DFT results

Q: What does transition-state theory on r²SCAN+rVV10 give for the reaction Hf(OiPr)4 → Hf(OiPr)3* + OiPr* (with further changes of bonds; Hf(OiPr)4 = tetraisopropoxohafnium) on Cu2O(100) with 5.6 bridging OH per nm² (a model of copper's native oxide) (1.43 nm² cell, gas at 10 Pa) (remark: this method missed its lab check on sticking probabilities; a lower path may exist; crowded by its periodic images; includes a rearrangement of the surface; other bonds change too; the product can fall back, so it assumes a further step that takes 1 s; with estimated vibrations)?
A: The base-10 logarithm of the per-site net rate in s⁻¹ at 150 °C, assuming no competing reactions is -1.3, the base-10 logarithm of the per-site net rate in s⁻¹ at 250 °C, assuming no competing reactions is -1.5, the base-10 logarithm of the per-site net rate in s⁻¹ at 350 °C, assuming no competing reactions is -4.0 and the base-10 logarithm of the per-site net rate in s⁻¹ at 450 °C, assuming no competing reactions is -5.9.